Within PBEsol on HSE06 geometries, a vacancy of O next to interstitial H in alpha-Al2O3 (R-3c) (charge 0, spin 1/2, about C1 symmetry, nucleus: Al with 5 O at 1.87 to 2.02 Å, with the most spin) (remark: this charge is never the stable one) is found to have an aluminum-27 nuclear quadrupole coupling eQV_zz/h of -4.12 MHz and a Voronoi spin population of the atom of 0.255 electrons.

Within DD-PBE0 on HSE06 geometries, the Va$_{\mathrm{Al}}$–Va$_{\mathrm{N}}$ complex in wurtzite AlN (charge -1, spin 1/2, about Cs symmetry, nucleus: Al with 4 N at 1.87 to 1.93 Å, 5.05 Å from the atom with the most spin, mean of 2 alike) is found to have an aluminum-27 nuclear quadrupole coupling eQV_zz/h of 5.24 MHz and a Voronoi spin population of the atom of 0.004 electrons.